ωB97M-V//r2SCAN+rVV10 gives the reaction Zn* + 2 HCl(g) + 2 CO(g) → Zn vacancy holding 2 H + ZnCl2(CO)2(g) at a top Zn atom (originally bonded to 3 O) on bare wz-ZnO(101̄0) (1.34 nm² cell) (remark: not checked against measurements) a ΔE_rxn per atom removed (overall reaction) of -1.50 eV.

rev-vdW-DF2//r2SCAN+rVV10 predicts that the reaction Al* + 3 F* + 2 C2H6(g) → Al vacancy + AlF(C2H5)2(g) + 2 HF(g) at a top Al atom (originally bonded to 3 O and 3 F) on α-Al₂O₃(0001) slab with a fluorinated surface holding 15.3 F per nm² (1.37 nm² cell) (remark: r2SCAN+rVV10 missed its lab check on which materials etch) has a ΔE_rxn per atom removed (overall reaction) of 7.82 eV.

RPBE//r2SCAN+rVV10 gives the etch reaction LaCl3(s) + 2 NH3(g) → LaCl3(NH3)2(g) of bulk LaCl₃ crystal (P63/m) (remark: only r2SCAN+rVV10 has a lab check's verdict) a ΔE_rxn per atom removed (overall reaction) of -0.25 eV.

ωB97M-V//r2SCAN+rVV10 gives the reaction Ti* + 4 Hacac(g) → Ti vacancy holding 4 H + Ti(acac)4(g) at a top Ti atom (originally bonded to 5 O) on bare anatase TiO2(101) (1.55 nm² cell) (remark: r2SCAN+rVV10 missed its lab check on which materials etch) a ΔE_rxn per atom removed (overall reaction) of -0.78 eV.

HSE06-D3(BJ)//r2SCAN+rVV10 predicts that the reaction Ga* + 3 F* + 3 Hhfac(g) → Ga vacancy + Ga(hfac)3(g) + 3 HF(g) at a top Ga atom (originally bonded to 5 F) on amorphous GaF3 (1.39 nm² cell) (remark: r2SCAN+rVV10 missed its lab check on which materials etch; one site of one small amorphous model) has a ΔE_rxn per atom removed (overall reaction) of 1.36 eV.

ωB97M-V//r2SCAN+rVV10 gives the etch reaction MgO(s) + 2 CF3COOH(g) → Mg(CF3COO)2(g) + H2O(g) of bulk MgO crystal (Fm-3m) (remark: only r2SCAN+rVV10 has a lab check's verdict) a ΔE_rxn per atom removed (overall reaction) of 1.00 eV.

HSE06-D3(BJ)//r2SCAN+rVV10 predicts that the etch reaction LaF3(s) + pyridine(g) → LaF3(py)(g) (py = pyridine) of bulk LaF₃ crystal (P-3c1) (remark: only r2SCAN+rVV10 has a lab check's verdict) has a ΔE_rxn per atom removed (overall reaction) of 3.31 eV.

ωB97M-V//r2SCAN+rVV10 predicts that the reaction Ni* + 2 Cl* + 2 NMe3(g) → Ni vacancy + NiCl2(NMe3)2(g) at a top Ni atom (originally bonded to 5 Cl) on NiCl2(10-14) (1.44 nm² cell) (remark: not checked against measurements) has a ΔE_rxn per atom removed (overall reaction) of 0.75 eV.

r2SCAN+rVV10 gives the etch reaction SnO2(s) + 4 HCOOH(g) → Sn(HCOO)4(g) + 2 H2O(g) of bulk SnO2 (P42/mnm) a ΔE_rxn per atom removed (overall reaction) of 0.32 eV.

HSE06-D3(BJ)//r2SCAN+rVV10 predicts that the etch reaction SrF2(s) + H2(g) → SrHF(g) + HF(g) of bulk SrF₂ crystal (Fm-3m) (remark: only r2SCAN+rVV10 has a lab check's verdict) has a ΔE_rxn per atom removed (overall reaction) of 6.68 eV.

r2SCAN+rVV10 predicts that the reaction Hf* + 4 F* + Al(CH3)3(g) → HfF3(CH3)(g) + AlF(CH3)2(g) at the added Hf atom (originally bonded to 6 F) on HfF₄(100) surface with one added formula unit of HfF₄ (1.52 nm² cell) (remark: this method missed its lab check on which materials etch) has a ΔE_rxn per atom removed (overall reaction) of 2.22 eV.

HSE06-D3(BJ)//r2SCAN+rVV10 gives the reaction Mg* + 2 F* + HCOOH(g) → Mg vacancy + MgF(HCOO)(g) + HF(g) at a top Mg atom (originally bonded to 5 F) on MgF2(110) (1.58 nm² cell) (remark: r2SCAN+rVV10 missed its lab check on which materials etch) a ΔE_rxn per atom removed (overall reaction) of 5.49 eV.

r2SCAN+rVV10 gives the reaction Hf* + 4 F* + 4 Sn(acac)2(g) → Hf vacancy + Hf(acac)4(g) + 4 SnF(acac)(g) at a top Hf atom (originally bonded to 6 F) on HfF4(100) (1.52 nm² cell) (remark: this method missed its lab check on which materials etch) a ΔE_rxn per atom removed (overall reaction) of 2.69 eV.

ωB97M-V//r2SCAN+rVV10 predicts that the reaction Sc* + 3 F* + 2 HI(g) → Sc vacancy + ScFI2(g) + 2 HF(g) at a top Sc atom (originally bonded to 6 F) on ScF3(100) at its sixfold site (1.62 nm² cell) (remark: r2SCAN+rVV10 missed its lab check on which materials etch; includes a rearrangement of the surface; the vacancy's form may be peculiar to r2SCAN+rVV10) has a ΔE_rxn per atom removed (overall reaction) of 5.03 eV.

r2SCAN+rVV10 gives the etch reaction Cu(s) + 2 Hhfac(g) → Cu(hfac)2(g) + H2(g) of Cu bulk (Fm-3m) a ΔE_rxn per atom removed (overall reaction) of 0.80 eV.

RPBE//r2SCAN+rVV10 predicts that the reaction In* + 3 F* + Si(CH3)3(OCH3)(g) → In vacancy + InF2(OCH3)(g) + SiF(CH3)3(g) at a top In atom (originally bonded to 3 O and 3 F) on fluorinated bixbyite In₂O₃(111) with 3.4 F/nm² (1.78 nm² cell) (remark: r2SCAN+rVV10 missed its lab check on which materials etch) has a ΔE_rxn per atom removed (overall reaction) of 3.57 eV.

r2SCAN+rVV10 gives the etch reaction Ru(s) + 3 Hacac(g) → Ru(acac)3(g) + 1.5 H2(g) of bulk Ru (P63/mmc) a ΔE_rxn per atom removed (overall reaction) of 0.86 eV.

r2SCAN+rVV10 gives the reaction Hf* + 4 Cl* + 4 C2H6(g) → Hf vacancy + Hf(C2H5)4(g) + 4 HCl(g) at a top Hf atom (originally bonded to 4 O and 3 Cl) on chlorinated monoclinic HfO2(-111), with 9.2 Cl per nm² (1.31 nm² cell) (remark: this method missed its lab check on which materials etch; includes the strain of a crowded layer; may include a rearrangement of the surface) a ΔE_rxn per atom removed (overall reaction) of 10.90 eV.

HSE06-D3(BJ)//r2SCAN+rVV10 predicts that the reaction Sn* + 4 F* + Ga(NMe2)3(g) → Sn vacancy + SnF3(NMe2)(g) + GaF(NMe2)2(g) at a top Sn atom (originally bonded to 6 F) on SnF₄(001) surface (1.65 nm² cell) (remark: r2SCAN+rVV10 missed its lab check on which materials etch) has a ΔE_rxn per atom removed (overall reaction) of 3.61 eV.

ωB97M-V//r2SCAN+rVV10 predicts that the reaction Al* + 3 F* + HCl(g) → AlF2Cl(g) + HF(g) at the added Al atom (originally bonded to 5 F) on AlF₃/α-AlF₃(011̄2) with one AlF₃ unit added (1.92 nm² cell) (remark: r2SCAN+rVV10 missed its lab check on which materials etch) has a ΔE_rxn per atom removed (overall reaction) of 3.53 eV.

HSE06-D3(BJ)//r2SCAN+rVV10 predicts that the reaction Y* + 3 HCl(g) + PMe3(g) → Y vacancy holding 3 H + YCl3(PMe3)(g) at a top Y atom (originally bonded to 5 O) on clean Y₂O₃(111) surface of the bixbyite phase (1.94 nm² cell) (remark: not checked against measurements) has a ΔE_rxn per atom removed (overall reaction) of -1.73 eV.

rev-vdW-DF2//r2SCAN+rVV10 predicts that the reaction Ca* + 2 F* + SiBr4(g) → Ca vacancy + CaFBr(g) + SiFBr3(g) at a top Ca atom (originally bonded to 7 F) on CaF2(111) (1.52 nm² cell) (remark: r2SCAN+rVV10 missed its lab check on which materials etch) has a ΔE_rxn per atom removed (overall reaction) of 5.18 eV.

ωB97M-V//r2SCAN+rVV10 gives the reaction Hf* + 4 F* + 2 HCl(g) → Hf vacancy + HfF2Cl2(g) + 2 HF(g) at a top Hf atom (originally bonded to 6 F) on amorphous HfOF₂ (a-HfOF₂) (1.39 nm² cell) (remark: r2SCAN+rVV10 missed its lab check on which materials etch; one site of one small amorphous model) a ΔE_rxn per atom removed (overall reaction) of 3.42 eV.

r2SCAN+rVV10 predicts that the etch reaction MgCl2(s) + CH3OH(g) → MgCl(OCH3)(g) + HCl(g) of bulk MgCl₂ crystal (R-3m) has a ΔE_rxn per atom removed (overall reaction) of 3.56 eV.

RPBE//r2SCAN+rVV10 predicts that the etch reaction CuCl2(s) + NH3(g) → CuCl2(NH3)(g) of bulk CuCl₂ crystal (C2/m) (remark: only r2SCAN+rVV10 has a lab check's verdict) has a ΔE_rxn per atom removed (overall reaction) of -0.32 eV.

r2SCAN+rVV10 gives the etch reaction LiF(s) + Hhfac(g) → Li(hfac)(g) + HF(g) of bulk LiF crystal (Fm-3m) a ΔE_rxn per atom removed (overall reaction) of 1.91 eV.

RPBE//r2SCAN+rVV10 predicts that the reaction Ni* + 2 F* + Hhfac(g) → Ni vacancy + NiF(hfac)(g) + HF(g) at a top Ni atom (originally bonded to 5 F) on NiF2(110) (1.20 nm² cell) (remark: r2SCAN+rVV10 missed its lab check on which materials etch) has a ΔE_rxn per atom removed (overall reaction) of 2.20 eV.

rev-vdW-DF2//r2SCAN+rVV10 predicts that the reaction Y* + 3 F* + 2 Sn(acac)2(g) → Y vacancy + YF(acac)2(g) + 2 SnF(acac)(g) at a top Y atom (originally bonded to 8 F) on YF3(010) (1.66 nm² cell) (remark: r2SCAN+rVV10 missed its lab check on which materials etch) has a ΔE_rxn per atom removed (overall reaction) of 4.03 eV.

r2SCAN+rVV10 gives the reaction Cu* + I* + TMEDA(g) → Cu vacancy + CuI(TMEDA)(g) (TMEDA = tetramethylethylenediamine) at a top Cu atom (originally bonded to 3 I) on CuI(110) surface (1.52 nm² cell) (remark: not checked against measurements; includes a rearrangement of the surface; the vacancy's form may be peculiar to r2SCAN+rVV10) a ΔE_rxn per atom removed (overall reaction) of 1.42 eV.

RPBE//r2SCAN+rVV10 predicts that the reaction Zr* + 4 F* + H(Me2amd)(g) → ZrF3(Me2amd)(g) + HF(g) (Me2amd = N,N'-dimethylacetamidinate) at the added Zr atom (originally bonded to 6 F) on β-ZrF₄(100) with one extra ZrF₄ unit (1.54 nm² cell) (remark: r2SCAN+rVV10 missed its lab check on which materials etch) has a ΔE_rxn per atom removed (overall reaction) of 0.35 eV.

ωB97M-V//r2SCAN+rVV10 predicts that the etch reaction InF3(s) + HI(g) → InF2I(g) + HF(g) of bulk InF₃ crystal (R-3c) (remark: only r2SCAN+rVV10 has a lab check's verdict) has a ΔE_rxn per atom removed (overall reaction) of 2.45 eV.

ωB97M-V//r2SCAN+rVV10 predicts that the reaction Zr* + 4 F* + 4 SiCl4(g) → Zr vacancy + ZrCl4(g) + 4 SiFCl3(g) at a top Zr atom (originally bonded to already come out onto the surface, 6.4 Å from its site, and has 6 F) on F-covered monoclinic ZrO₂(1̄11), 18.0 F atoms/nm² (in a rebuilt form of the surface, 1.33 nm² cell) (remark: r2SCAN+rVV10 missed its lab check on which materials etch; the surface has many rebuilt forms, and lower ones may exist; the surface is metastable, as it has a lower form) has a ΔE_rxn per atom removed (overall reaction) of 1.32 eV.